Compound  Symmetry  System  Method  Remark  Result
PSI  P3m1  -  HSE06+D3  -  theoretical minimum vertical band gap 1.809 eV
Sr2Ca2Mg2Sb2AsP  Cm  -  DFT (PBEsol)  -  electron effective mass 0.29 m_e
LuIr2  Fd-3m  -  MS2  doubtful: it includes the strain energy of another functional's geometry  formation energy -0.8 eV/atom
LiMgLaPd2  I-4m2  -0.8% uniaxial strain parallel to [100]  r2SCAN meta-GGA  -  c-axis length 12.71 Å; crystal density 6.241 g/cc; average nearest-neighbor distance ⟨dNN⟩ 2.786 Å; shortest La–neighbor distance in the first coordination shell 3.143 Å; maximum first-shell bond length around lanthanum 3.144 Å; average lateral strain 0.268 %
B5N3P2  Imm2  -  r2SCAN meta-GGA  -  hole conductivity effective mass (directional harmonic mean) 0.356 m_e; median of the optical transition energies 8.112 eV
Sr2Fe3O5  Cmmm  -  DFT (PBEsol)  doubtful; without LO-TO splitting  maximum zone-center phonon frequency (no LO-TO splitting) 565 cm-1
Li3Ga  Fm-3m  -  r2SCAN meta-GGA  -  electronic mean free path ℓ at 300 K 6.771 nm
Na2Fe2OS2  I4/mmm  -  r2SCAN meta-GGA  -  net magnetic moment μ 1.1 μ_B/atom